Calculated properties

PET-OMat-S (machine-learned potential) predicts that AlGeY (space group Cmcm) has a formation energy from the elements of -0.7 eV/atom. r2SCAN gives AsMg3Sb (space group Pmm2) a formation energy from the elements of -0.6 eV/atom.